DFT results

At the r2SCAN+D3(BJ) level, a freestanding sheet of α-mercury diiodide (P42/nmc, No. 137) (1 layer) shows an electron affinity (EA) of 4.19 eV.
According to PBE+D3, a sheet of Bi4SSe5 (remark: doubtful) has an electron affinity (EA) of 4.95 eV.
According to PBE+D3(BJ), a freestanding sheet of Sn3GeSe8 (P2/m, No. 10) (2 layers) has an electron affinity (EA) of 5.50 eV.
According to r²SCAN, the (100) surface of GaAlS3 (C2/m) (15.1 Å film) has an electron affinity (EA) of 5.27 eV.
At the PBE level, a (010) film of RuTe2 (about 13 Å thick, with S for the outermost Te) shows an electron affinity (EA) of 4.73 eV.
According to PBEsol, the (0001) facet of ilmenite cadmium metastannate (R-3, No. 148) (20.0 Å film) has an electron affinity (EA) of 5.11 eV.
According to PBEsol+D3(BJ), a sheet of InAlS3 (Cm) (3 layers) (remark: doubtful) has an electron affinity (EA) of 5.50 eV.
According to r²SCAN, the (010) surface of InGaAlP3 (Cm) (5.9 Å film) has an electron affinity (EA) of 4.79 eV.
At the PBE+D3(BJ) level, a sheet of 4H-CdI2 (P63mc) (1 layer) shows an electron affinity (EA) of 3.85 eV.
According to PBE+D3(BJ), the (10-10) facet of wurtzite zinc monoxide (11.2 Å film) has an electron affinity (EA) of 4.86 eV. In experiments on it, the electron affinity is 4.6 eV (single crystal, (10-10) face, sputtered and annealed, extrapolated to time zero after annealing, ARUPS).
According to r²SCAN, the (110) surface of Ga2AlAs3 (Cmc21) (11.8 Å film) has an electron affinity (EA) of 3.75 eV.
At the r²SCAN level, the (11-20) facet of Si2CGe (R3m, No. 160) (3.4 Å film) shows an electron affinity (EA) of 4.21 eV.